At the PBEsol level, orthorhombic ordered CdS0.6Se0.2Te0.2 in Imm2 shows a lowest Γ-point phonon frequency excluding acoustic modes (imaginary reported as negative) of 29.31 cm-1.
According to HSE06, the (100) surface of RbAgO2 in C2/c (6.5 Å film) has a surface energy γ of 0.3 J/m^2.
According to HSEsol, the (10-10) surface of hexagonal GdCd3 intermetallic in P6_3/mmc (film 11.4 angstroms in thickness) has a magnetic moment per atom of 1.9 μB per atom.
According to SG4, trigonal Ti9Zn3CN2 in P-3m1 has a near-Fermi-level density of states (DOS, window half-width ≈ 0.4 eV) of 0.664 states/eV per atom.